copper substituted for silicon at the (101) twin boundary in MnP-structured NiSi, most stable site, one solute atom per 1.01 nm² | r2SCAN | distance from the Cu solute to the nearest Ni atom 2.47 Å | distance from the Cu solute to the nearest Si atom 2.52 Å | atoms-in-molecules (AIM) charge of the Cu solute atom 0.05 e | Cu solute Voronoi volume 13.2 Å³
Cu replacing Al at the coincidence interface of NiAl(110) with O-terminated α-quartz SiO₂(0001), most stable site, one solute atom per 1.74 nm², matched at 15:8 surface cells, rotated by 30°, SiO2 strained by 2.9% and 0.8% | r2SCAN (remark: an idealized interface, with no sites tried inside the SiO2; the partner has distorted) | distance from the Cu solute to the nearest Ni atom 2.43 Å | distance from the Cu solute to the nearest Al atom 2.62 Å | distance from the Cu solute to the nearest O atom 3.13 Å | atoms-in-molecules (AIM) charge of the Cu solute atom -0.25 e | Cu solute Voronoi volume 13.9 Å³